B3LYP-D4/C-PCM with no outer waters predicts that [Pb(C₂H₃O₂)(H₂O)₃]⁺ dissolved in water (roughly square pyramidal, singlet, ligand bound by 2 carboxyl O; ligand, in any protonation state: acetate) has a shortest bond length from Pb to the ligand's carboxyl O of 2.439 Å, a longest bond length from Pb to the ligand's carboxyl O of 2.615 Å, a shortest bond length from Pb to water of 2.581 Å and a longest bond length from Pb to water of 2.620 Å.